a-In-Ga-O (cation ratio In:Ga = 1:1), O atom (bonded to 2 In and 2 Ga; 3.39 Å from the defect) at an O vacancy holding one H (charge -1; as H on metal; the missing O was bonded to 1 In and 2 Ga; nearest metals In at 1.5 Å, Ga at 1.7 Å, Ga at 2.7 Å, Ga at 3.5 Å and In at 3.7 Å) | r²SCAN (remark: such values missed their lab check; a learned potential made the glass; metals trap two of the electrons, and in HSE06 such forms are almost never as stable as charge +1) | ¹⁷O quadrupolar coupling constant C_Q: 3.42 MHz | η_Q: 0.64
3-hexyne adsorbed on Si(100)-(2×1), with one H on each dimer atom, coverage 0.85 per nm², intact | r²SCAN+rVV10 (remark: not checked against measurements; at best metastable, as a reacted form is lower in r2SCAN+rVV10) | adsorption energy (negative if bound): -0.36 eV
bare monoclinic HfO2(-111), band of the rock of CH3 bonded to N (the 2nd highest in wavenumber of 3 such; 3 modes per cell) at the reacting site after the step SiMe3(NMe2) → SiMe3* + NMe2*, 1.3 nm² cell | r²SCAN+rVV10 (remark: the product may have lower forms) | relative weight of the specified vibration in the band: 71 %
β-Si₃N₄(0001) with 6.0 NH₂/nm² and 6.0 NH/nm², band of the antisymmetric N-H stretch of NH2 bonded to Mo (mixed with the antisymmetric N-H stretch of NH2 bonded to Si; one mode per cell) at the reacting site after the step N-MoF5* + NH3 → N-MoF4(NH2)* + HF (earlier: MoF6 binds at N-H and loses F as HF; one surface proton had also moved), slab model with a cell area of 1.5 nm² | PBEsol (remark: such values missed their lab check in r2SCAN+rVV10; the product may have lower forms) | harmonic wavenumber: 3535 cm^-1
gaseous thd, name: the neutral radical of the 2,2,6,6-tetramethyl-3,5-heptanedionato ligand | ωB97M-V//ωB97X-D3(BJ) | O 2p contribution to the hole orbital after ionisation without geometry relaxation: 65 % | C 2p contribution to the hole orbital after ionisation without geometry relaxation: 28 % | root-mean-square radius of the orbital emptied on vertical ionisation: 1.8 Å
SrTiO3 [Pm-3m], cubic perovskite structure, in tension along [111], other stresses relaxed | PBEsol (remark: in r2SCAN the structure is unstable, or nearly so, even before it's strained) | tensile stress (true) at 15% extension: 33.2 GPa | tensile stress (true) at 17.5% extension: 37.2 GPa | tensile stress (true) at 20% extension: 40.9 GPa | tensile stress (true) at 22.5% extension: 44.1 GPa | tensile stress (true) at 25% extension: 47.0 GPa | tensile stress (true) at 27.5% extension: 49.6 GPa
bare, unpassivated (110) InP, surface P atom (bonded to 3 In, and to Cl of the adsorbate; 0.4 Å below the adsorbate-free surface's top heavy atom) beside reacted Cl2 (split into Cl (on In) and Cl (on P)), surface concentration Γ = 0.68 nm⁻² | PBEsol ΔSCF on r²SCAN+rVV10 geometries (remark: its lab check passed, but had no case like this; other products may be lower) | P 2p3/2 binding energy (referenced to the vacuum level of the adsorbate-free surface, calibrated to one measured line): 134.89 eV | P 2p3/2 binding energy shift relative to the substrate peak: 1.38 eV
Y-substituted wurtzite Al₀.₇₅Sc₀.₂₅N (16.7% cation-site substitution), film orientation (0001), +2% biaxial strain, single quasi-random Al₂₈Sc₁₂Y₈N₄₈ supercell, mono-domain | r²SCAN+rVV10 (remark: this method missed its lab check) | substrate-clamped piezoelectric constant d33,f in the out-of-plane direction: 18.36 pm/V